According to r²SCAN, AgHfO5P [C2/c] has a cv at 298 K of 0.358 J/(g K).

According to r²SCAN+rVV10, Bi2SSe2 [R-3m] has a cv at 298 K of 0.199 J/(g K).

At the r²SCAN+U+rVV10 level, Cl5Cs3Mn [I4/mcm] shows a cv at 298 K of 0.344 J/(g K).

According to r²SCAN, delafossite AgLuO2 has a cv at 298 K of 0.264 J/(g K).